Calculated properties

compound & space group & case & theory & remark & ⁹¹Zr quadrupole coupling constant C_Q [MHz] & Voronoi atomic spin population ρ [electrons] \\
\hline
monoclinic ZrO2 & P21/c, No. 14 & Zr-site Al, charge 0, spin 1/2, about C1 symmetry, nucleus: Zr with 7 O at 2.04 to 2.30 Å, 4.77 Å from the atom with the most spin & r²SCAN on HSE06 geometries & a lower, rearranged state exists & -28.0 & 0.001 \\